Simulation summary

compound	symmetry	case	theory	remark	result
non-crystalline HfO2 carrying 6.7 fluorine atoms per nm² of surface	-	intact adsorbed iPrOH, adsorbate coverage of 0.84 per nm²	r2SCAN on r2SCAN+rVV10 geometries	one small patch, and a learned potential made the glass; the surface is metastable, as it has a lower form; a bond of the surface opens	change in vacuum level on adsorption (after minus before) -0.70 eV
gaseous SiH3(hfac)	-	name: (hexafluoroacetylacetonato)silane	binary-encounter-Bethe (BEB) theory on G0W0 levels//ωB97X-D3(BJ)	not checked against measurements	total electron ionization cross section at 100 eV 21.5 Å²; total electron ionization cross section at 200 eV 18.9 Å²; total electron ionization cross section at 500 eV 12.1 Å²; total electron ionization cross section at 1000 eV 7.61 Å²
cubic Y2O3	-	Fe substituting for Y (Fe_Y), charge -2, spin 3/2, on the Y site with 6 O at a mean 2.28 Å, about C1 symmetry, nucleus: Y with 6 O at 2.23 to 2.35 Å, 3.27 Å from the atom with the most spin	DD-PBE0 on HSE06 geometries	hardly checked against measurements for such a metal; the isotropic part lacks core polarization	⁸⁹Y isotropic hyperfine coupling constant 5.78 MHz; A_dip(⁸⁹Y) (A∥ = A_iso + 2A_dip) 0.29 MHz
MoO2Br2* → MoO2Br* + Br* on the Mo/Si-terminated (110) surface of tetragonal MoSi2	-	-	rev-vdW-DF2	this method missed its lab check; it probably has a faster way to split	transition-state energy relative to the adsorbed reactant 0.20 eV; energy of the activated complex relative to the reactant in the gas phase -3.77 eV
amorphous indium zinc oxide with an atomic In:Zn ratio of 2:1	-	O atom (bonded to 3 In and 1 Zn; to 2 In and 2 Zn without the defect; 1.94 Å from the defect) at an O vacancy (charge +2; the missing O was bonded to 3 In and 1 Zn; nearest metals In at 2.0 Å, Zn at 2.4 Å, In at 2.5 Å, In at 2.6 Å and Zn at 3.2 Å)	LAK on r2SCAN geometries	such values missed their lab check; a learned potential made the glass	C_Q(¹⁷O) 2.71 MHz
AlH(CH3) adsorbed on the mixed aluminum/scandium-terminated (111) face of Al3Sc already covered with 8.6 chlorine atoms per square nanometer	-	1.16 nm² of surface per periodic cell	RPBE//rev-vdW-DF2	the same calculation in rev-vdW-DF2 missed its lab check on clean surfaces; an adsorbed state may be short-lived	ΔEf vs. Al(s) and CH4(g) 0.36 eV
HfZrO4	Pc	Al on Hf's site next to Al on Zr's site, polar orthorhombic phase, Hf and Zr in alternate (001) planes, charge -1, spin 1/2, about C1 symmetry, nucleus: Al with 6 O at 1.85 to 1.99 Å, part of the defect, 1.99 Å from the atom with the most spin	DD-PBE0 on HSE06 geometries	this charge is never the stable one	²⁷Al CQ -5.79 MHz; site spin magnetisation (Voronoi-cell integration) -0.008 electrons
stibnite (Sb2S3)	-	H substituting for S (H_S), at the 4c position, 3 × Sb at ⟨d⟩ = 2.75 Å, under the growth limit most favourable to the dopant (Δμ_H = -0.71 eV, Δμ_S = -0.53 eV, zero = pure element)	r2SCAN+rVV10 with HSE06 band edges	not checked against measurements	formation energy (charge +1, Fermi level at VBM) 0.55 eV; formation energy (charge 0, Fermi level at VBM) 1.89 eV; formation energy (charge -1, Fermi level at VBM) 3.06 eV; formation energy with the Fermi level at midgap 1.46 eV
rock salt MgO	-	Na substituting for Mg (Na_Mg), charge 0, spin 1/2, about Cs symmetry, nucleus: Mg with 6 O at 2.02 to 2.13 Å, 2.13 Å from the atom with the most spin	PBEsol on HSE06 geometries	HSE06, which gave the structure, may spread the hole too far; its structure isn't quite that of the measured centre; the isotropic part lacks core polarization	²⁵Mg isotropic hyperfine coupling constant 2.01 MHz; axial component b of the ²⁵Mg hyperfine tensor (A∥ = A_iso + 2b) -0.36 MHz
F-terminated m-ZrO2(-111) (18.0 F nm⁻²)	-	ligand transfer F* + BBr3 → Br* + BFBr2, which hands Br to a top Zr atom (originally bonded to 5 F and 3 O), simulation cell with a 1.33 nm² cross-section parallel to the surface	r2SCAN+rVV10	the starting site has a lower form; the surface is metastable, as it has a lower form	ΔE_ZPE for the barrier measured from the adsorbed state -0.02 eV; ΔZPE‡ (separated reactants → TS) -0.01 eV; zero-point energy correction to the pre-reaction adsorption energy 0.01 eV; zero-point energy correction to the reaction energy, from separated reactants to separated products 0.02 eV
chd adsorbed on Mo(110) precovered with 5.3 Br per nm²	-	1.12 nm² cell, chd: 1,3-cyclohexadiene	rev-vdW-DF2	this method missed its lab check on clean surfaces; the layer rearranges into a higher form than its reference, and a lower one may exist	binding energy to the surface (negative if bound) -1.41 eV; ΔΔE_ads vs. clean surface (positive = weaker binding) 1.26 eV
a regular Ge-Ge bond near the interface of GeO2 on Ge(001)	-	0.8 Å into the Ge from interface 2, at a site bonded to 3 Ge + 1 O	DFT-r2SCAN	one site in one model; shallow levels aren't counted	charge state stable for all Fermi levels in the Ge band gap 0.00 e
amorphous gallium zinc oxide with an atomic Ga:Zn ratio of 1:5	-	O atom (bonded to 4 Zn; 3.22 Å from the defect) at an O vacancy holding one H (charge +1; as H on metal; the missing O was bonded to 1 Ga and 3 Zn; nearest metals Ga at 1.8 Å, Zn at 2.0 Å, Zn at 2.5 Å, Zn at 2.7 Å and Ga at 3.2 Å)	DFT-r2SCAN	not checked against measurements; a learned potential made the glass; without the cell's charged background, about 0.2 eV higher per unit of positive charge; with the core hole its sign may differ	initial-state chemical shift of the O 1s binding energy from its mean in the defect-free film 0.00 eV; initial-state ΔBE(O 1s) vs. the same atom without the defect 0.07 eV
O diffusion into the Si/Ti-terminated Ti5Si3(0001) surface	-	O overlayer of areal density 10.4 nm⁻² (5 atoms per cell), most weakly held atom penetrating from its optimal site on the surface to its optimal site no more than 2.15 Å beneath it, remainder left adsorbed	BEEF-vdW on rescaled rev-vdW-DF2 geometries	not checked against measurements; metastable, as a structure with one of the layer's atoms under the surface lies lower; the saddle leads to a state with another adatom moved	overall activation energy (no ZPE) 0.70 eV
α-cristobalite SiO2(101) surface with 4.9 single silanols/nm²	-	etch step (*NH)2(*O)SiF + HF(g) + NH3(g) → (*NH)2SiF2 + *OH + NH3(g) (HF breaking the Si-O back bond, with NH3 as the proton's relay; NH in place of two of the site's O neighbours), computational cell spanning 1.63 nm² in the surface plane	HSE06-D3(BJ)//r2SCAN+rVV10	the saddle covers only a later part of the step	calculated HOMO–LUMO gap of the thin slab at the transition state, including surface states 6.09 eV
the reaction CH2CCN* → CH2CC* + N* on Al/Cu-terminated θ-CuAl2(101)	-	-	r2SCAN+rVV10//rev-vdW-DF2	the same calculation in rev-vdW-DF2 missed its lab check	transition-state energy relative to the adsorbed reactant 0.81 eV